compound  symmetry  case  functional  complex binding energy (Y_Ca^+1 + Va_F^+1 → (Y_Ca–Va_F)^+2, > 0 is attractive) [eV]  complex binding energy (Y_Ca^+1 + Va_F^0 → (Y_Ca–Va_F)^+1, > 0 is attractive) [eV]  complex binding energy (Y_Ca^+1 + Va_F^-1 → (Y_Ca–Va_F)^0, > 0 is attractive) [eV]  complex binding energy (Y_Ca^0 + Va_F^-1 → (Y_Ca–Va_F)^-1, > 0 is attractive) [eV]
cubic calcium fluoride  #225  Va_F–Y_Ca complex  DFT-r2SCAN  -0.65  0.05  0.95  0.69